Ti3ZrO8 [#10] ((100) plane strained biaxially by -3%) was studied in GGA-PBEsol, where its hole eff. mass (directional harmonic avg.) equals 4.195 m_0.

Within GGA-PBE, Zn3Cd4SeTe6 [#160] is found to have a hole eff. mass (directional harmonic avg.) of 0.182 m_0.

Within PW91, an atomically thin sheet of germanium monosulfide (GeS) is found to have an ionisation energy of 5.2 eV.

Within PET-MAD-S 1.6 (machine-learned potential), AlGaSb2 [#160] ((0001) plane strained biaxially by +0.5%) (remark: without LO-TO splitting) is found to have a highest optical phonon frequency at Γ of 317 cm⁻¹.

Ge8S3Se2Te3 [#12] was studied in GGA-PBE, where its heat of formation equals -0.1 eV atom⁻¹.

CoPd3GeSi3 [Pm] (at 2 GPa) was studied in GGA-PBE, where its density of states within about 0.2 eV of the Fermi energy equals 0.295 states/eV per atom.

orthorhombic ZnGeN2 [Pna21] (+1.5% biaxial strain in the (001) plane) was studied in revPBE, where its hole eff. mass (directional harmonic avg.) equals 0.443 m_0.

Within vdW-DF-cx, Zr3HfN4 [#65] is found to have a density of states within about 0.2 eV of the Fermi energy of 0.341 states/eV per atom.

FePtPdNi [Pmmm] was studied in EAM (force field) (remark: without LO-TO splitting), where its highest optical phonon frequency at Γ equals 254 cm⁻¹.

Ti3SrBa2O9 [#99] ((100) plane strained biaxially by +1.5%) was studied in rigid-ion Morse (force field), where its cell volume per atom equals 13 Å3/atom.

CdMg3O4 [#8] (external pressure of 4 GPa) was studied in GGA-PBEsol, where its a-axis length equals 10.63 Å, its b equals 3.538 Å, its unit cell dimension c equals 10.68 Å, its mass density equals 4.355 g/cm^3, its average nearest-neighbor distance equals 2.037 Å and its minimum first-shell coordination distance d_min of Cd equals 2.125 Å.

Within GGA-PBEsol, L12 Pd3V (remark: not the ground state) is found to have a density of states within about 0.2 eV of the Fermi energy of 1.208 states/eV per atom, an average electron speed at the Fermi level of 2.185 10⁵ m/s, a spin polarization ratio near the Fermi energy of 89.20 % and a largest on-site spin moment of 1.358 μB.

Within PBE+D3(BJ), ReMo3S7Te [#8] ((100) plane strained biaxially by +0.75%) is found to have a density of states within about 0.4 eV of the Fermi energy of 0.239 states/eV per atom, an E_strain of 1.313 meV per atom and an avg. in-plane stress (+ = tension) of 1.583 GPa.

GeSi9 [#82] was studied in MACE-MPA-0 (machine-learned potential), where its modulus of rigidity (Hill average) equals 47.97 GPa, its VRH Young's modulus equals 121.0 GPa, its elastic modulus C11 equals 137.8 GPa, its elastic modulus C12 equals 51.72 GPa, its elastic modulus C13 equals 63.74 GPa and its elastic modulus C33 equals 125.1 GPa.

Within GGA-PBEsol, barium hexaboride (BaB6) [#221] ((110) plane strained biaxially by -2.4%) is found to have a lowest optical phonon frequency at Γ (imaginary shown as negative) of 180.5 cm⁻¹.

HfZrO4 [Pmmn] (+2.4% biaxial strain in the (001) plane, other dimensions held) was studied in GGA-PBE, where its electron effective mass m* equals 0.92 m_0.

Sb4S3Te3 [#10] was studied in PBE+D3(BJ), where its cell volume per atom equals 28 Å3/atom.

Within BLYP, NiSi [F-43m] is found to have a density of states within about 0.2 eV of the Fermi energy of 0.508 states/eV per atom, an average electron speed at the Fermi level of 8.014 10⁵ m/s and a total energy with respect to the P213 structure of 316.1 meV per atom.

LiRhAl2 [Fm-3m] was studied in PET-OMAD-S (machine-learned potential), where its heat of formation equals -0.7 eV atom⁻¹.

Within PBE+D3(BJ), CZTS (Cu2ZnSnS4) [#82] is found to have a calculated E_g of 0.4 eV.

Within GW (G₀W₀@PBE), Al4PAs3 [#25] is found to have a calculated E_g of 2.0 eV.

Cs3LuBr6 [Fm-3m] (at 0.5 GPa) was studied in PBE0@PBE, where its calculated lowest direct bandgap equals 6.037 eV.

SnSiO4 [#65] (constrained to the GeSiO4 lattice) was studied in GGA-PBEsol, where its lowest optical phonon frequency at Γ (imaginary shown as negative) equals -134.4 cm⁻¹ and its orientationally averaged electronic relative permittivity ε_r,∞ equals 3.652.

Within rev-vdW-DF2, Sn5CdMg2Se8 [#6] is found to have a cell volume per atom of 28 Å3/atom.